Computed values

tetragonal Al4Sr (space group I4/mmm) by r²SCAN -> bulk modulus 57 GPa
orthorhombic MoWZr (space group Imma) by r²SCAN -> density 11.17 g/cm³, energy above competing phases 4 meV/atom, cohesive energy 6.56 eV/atom, states at Fermi level 0.46 per eV per atom
rhombohedral PtPdTe3 (space group R-3m) by rev-vdW-DF2 -> net moment 0.00 μB per atom
rhombohedral ordered Sb2Se1.5S1.5 (space group R3m) by HSE06+D3 -> energy of formation -0.25 eV per atom
cubic ordered Ga0.875Al0.125P(3 1 1) slab (space group F-43m) by r²SCAN -> surface energy 1.16 J/m²
trigonal TiLi2Cl6 (space group P-31m) by r2SCAN+rVV10 -> shear modulus 11 GPa, Young's modulus 28 GPa
TiZn2Al (space group P4/mmm) by linear response in r2SCAN -> electron-phonon coupling λ 0.17
orthorhombic Sn2Zn2SbP3 (space group P2221) by r²SCAN -> bulk modulus 65 GPa
orthorhombic Sn2Ni2Mg (space group Pmmn) by the Boltzmann equation for a metal (on r2SCAN's electron-phonon coupling, with PBEsol's spin-orbit correction) -> mean free path of electrons at 300 K in r2SCAN, with any correction for spin-orbit coupling 13.4 nm, phonon-limited resistivity at 300 K 11.83 μΩ cm, resistivity at 300 K of a square wire 8 nm wide in r2SCAN, with any correction for spin-orbit coupling 21.0 μΩ cm, Drude lifetime of the electrons at 300 K in r2SCAN, with any correction for spin-orbit coupling 15.8 fs, ratio of the highest to the lowest resistivity by direction in r2SCAN, with any correction for spin-orbit coupling 2.17, phonon-limited resistivity at 300 K along the best direction in r2SCAN, with any correction for spin-orbit coupling 9.56 μΩ cm
chalcopyrite zinc germanium arsenide (space group I-42d) by HSE -> energy of formation -0.23 eV per atom [observed: formation enthalpy -73.2 kJ/mol]
braunite Mn7SiO12 by r²SCAN -> net moment 1.45 μB per atom
rock-salt scandium monosulfide (space group Fm-3m) by r²SCAN -> spread of the superconducting gap over the Fermi surface in r2SCAN 54 %, coherence length without defects in r2SCAN 62 nm, London penetration depth without defects in r2SCAN 40 nm, product of λ and the phonons' mean square energy in r2SCAN 327 meV², logarithmic mean energy of the phonons that couple in r2SCAN 16.0 meV, depairing current density without defects 99.19 MA/cm²
orpiment (arsenic trisulfide) (space group P21/c) by r2SCAN+rVV10 -> lattice thermal conductivity in its best direction at 300 K by the Boltzmann equation in r2SCAN 6.33 W/(m K)
orthorhombic ordered Sc0.5Al0.5N (space group Pmc21), temperature: 300 by Boltzmann equation in PET-MAD, on a structure that the potential relaxed and DFT didn't -> share of the lattice thermal conductivity that is tunnelling between modes at 300 K by the Boltzmann equation in a learned potential 0.28 %, share of the heat-carrying phonons' scattering that is by four-phonon collisions at 300 K by the Boltzmann equation in a learned potential 3.2 %, free path beyond which half of the heat is carried at 300 K by the Boltzmann equation in a learned potential 79.2 nm, lattice thermal conductivity along a at 300 K by the Boltzmann equation in a learned potential 56.85 W/(m K), lattice thermal conductivity along b at 300 K by the Boltzmann equation in a learned potential 37.09 W/(m K), lattice thermal conductivity along c at 300 K by the Boltzmann equation in a learned potential 51.97 W/(m K)
cubic CdPd3H (space group Pm-3m) by r²SCAN -> shear modulus 38 GPa, Young's modulus 107 GPa
Ca2DyTaO6 (space group P21/c) by r2SCANh (remark: 4f levels left out) -> calculated band gap 5.46 eV
tetragonal Ti2As3Se (space group P4mm) by r²SCAN -> volume 17.4 Å³ per atom
orthorhombic Ba3NaO(0 1 1) slab (space group Amm2) by r²SCAN -> surface energy 0.20 J/m²
hexagonal GaCaGe (space group P63/mmc) by GGA-PBEsol -> energy of formation -0.57 eV per atom
cubic GdLa3O (space group Pm-3m) by r2SCAN+rVV10 -> bulk modulus 50 GPa
La3AsS6 (space group Cmc21) by r2SCAN+rVV10 -> bulk modulus 47 GPa
orthorhombic Lu2CaO4 (space group Pnma) by Boltzmann equation in r2SCAN -> share of the lattice thermal conductivity that is tunnelling between modes at 300 K by the Boltzmann equation in r2SCAN 15.12 %, ratio of the best direction's lattice thermal conductivity to the worst's at 300 K by the Boltzmann equation in r2SCAN 2.54, lattice thermal conductivity in its worst direction at 300 K by the Boltzmann equation in r2SCAN 2.00 W/(m K), mean width of the phonons, as a share of their frequency, at 300 K by the Boltzmann equation in r2SCAN 3.88 %, mean lattice thermal conductivity at 300 K by the Boltzmann equation in r2SCAN 3.03 W/(m K)
stoiberite (V2Cu5O10) by r2SCAN+U with independent particles and r2SCAN+U's gap -> spread of the onset of absorption between polarisations 0.07 eV, electronic permittivity by independent particles 7.06, absorption coefficient at 589 nm 11.77 per μm, limiting solar efficiency of a film 30 nm thick 9.0 %
Th5Ge4Te (space group Immm) by r2SCAN+rVV10 -> volume 28.8 Å³ per atom